Compound  Space group  System  Method  Remark  Result  experiment
Bi1 Mo2 Sn1 V5 W15  I4mm, tetragonal  -  r2SCAN meta-GGA  -  density 15.03 g/cm³; cohesive energy 6.66 eV/atom; states at Fermi level 0.489 per eV per atom  -
O2 S1  Aea2, orthorhombic  (100) facet  r2SCAN meta-GGA  -  ionization potential 8.06 eV  -
Ag4 In3  I4/mmm, tetragonal  point defect H_i  r2SCAN meta-GGA  -  binding energy of one added H atom -0.61 eV; volume that one added H atom takes up 10.2 Å³; change of the cell's net moment with one H atom added 0.00 μB  -
C5 Ge1 Si4  P21, monoclinic  (100) facet  r2SCAN meta-GGA  -  surface energy 2.68 J/m2  -
LaB3O6  C2/c  -  HSE06 hybrid DFT  -  calculated least direct gap 7.34 eV; density 4.20 g/cm³  density = 4.219 g/cm³ (single crystal, calculated from X-ray cell)
Pd3 Zn10  I-42m, tetragonal  -  r2SCAN meta-GGA  -  formation energy -0.33 eV/atom  -
wurtzite AlP  P63mc, hexagonal  -  r²SCAN+rVV10  -  shear modulus 49 GPa; Young's modulus 125 GPa  -
Li4 O22 Po1 Ta7  R-3, rhombohedral  -  r²SCANh  -  calculated band gap 1.63 eV  -
As2 O6 Sr3  R3c, rhombohedral  -  r2SCAN meta-GGA  -  magnetic moment 0.00 μB/atom  -
Ni1 P8 W1  P-31c, trigonal  (0001) facet, ISPIN = 1  r2SCAN meta-GGA  -  work function 4.68 eV  -
Cr1 Li1 O4 Si1  Pnma, orthorhombic  (121) facet  r2SCAN meta-GGA  -  surface energy 1.44 J/m2  -
calcite-type FeBO3  R-3c  -  r2SCAN meta-GGA  -  formation energy -2.12 eV/atom  -
Pb2Ac2O7  P21  -  r²SCAN+rVV10  -  bulk modulus 121 GPa  -
Ca2Bi2O7  Imma  element: O, face: (0 1 0)  r2SCAN meta-GGA  -  energy of a vacancy of O in a face -0.77 eV  -
CsZr8W60Bi8  P4/mmm  -  r²SCAN+rVV10  -  formation energy -0.04 eV/atom  -
MoCoGe  F-43m  (210) surface  r2SCAN meta-GGA  -  work function 4.68 eV  -
As2 Cs2 Ni1  Cmcm, orthorhombic  -  r2SCAN meta-GGA  -  volume 32.4 Å³/atom  -
Cr1 N2 Ti1  I41/amd, tetragonal  -  r2SCAN meta-GGA  -  density 5.76 g/cm³; energy above competing phases 32 meV/atom; cohesive energy 5.81 eV/atom; states at Fermi level 0.25 per eV per atom  -
Al1 Ga1 Li1 Mg4 Na1 Te8  P-42m, tetragonal  -  HSE06 hybrid DFT  -  calculated least direct gap 2.88 eV; calculated band gap with spin-orbit coupling 2.57 eV  -
Ba4 Ca1 O12 Se2 Zn1  R-3m, rhombohedral  -  HSE06 hybrid DFT  -  magnetic moment 0.00 μB/atom  -
In12Ga11Si2P23  P1  -  r²SCANh  -  magnetic moment 0.00 μB/atom  -
Hf2 N3 Ta1  I4/mmm, tetragonal  point defect V_N[0]  r²SCAN with the RPA's correction  -  energy of a vacancy of N with the RPA's correction 0.86 eV  -
Ni3Nb7O20  P-1  -  r2SCAN meta-GGA  -  bulk modulus 172 GPa  -
O13 Y2 Zr5  R3, rhombohedral  -  r2SCAN meta-GGA  -  bulk modulus 207 GPa  -
Ag3 Nb1 S4  P-43m, cubic  (311) facet  r2SCAN meta-GGA  may be polar  surface energy 0.48 J/m2  -
O7 P2 V1  I212121, orthorhombic  -  HSE06 hybrid DFT  -  calculated least direct gap 4.28 eV  -
Ba2Sc8Mg7Zr16C19  R-3m  -  r2SCAN meta-GGA  -  volume 17.8 Å³/atom  -
Cd1 Te1  P4/nmm, tetragonal  -  r²SCAN+rVV10  -  shear modulus 13 GPa; Young's modulus 32 GPa  Cd1 Te1 (F-43m): shear modulus = 14 GPa (polycrystal, 298 K), Young's modulus = 37.3 GPa
Se3 Ta2  P21/m, monoclinic  (10-1) facet  r2SCAN meta-GGA  -  surface energy 0.12 J/m2  -
Co1 Ru1 Y2  Fm-3m, cubic  (311) facet  r2SCAN meta-GGA  -  work function 3.10 eV  -
Ga2 Zn1 Zr1  P42/mmc, tetragonal  point defect H_i  r2SCAN meta-GGA  -  binding energy of one added H atom -0.89 eV; volume that one added H atom takes up 3.6 Å³; change of the cell's net moment with one H atom added 0.00 μB  -
Ge3 W5  P4/mmm, tetragonal  -  r2SCAN meta-GGA  -  calculated band gap 0.00 eV  -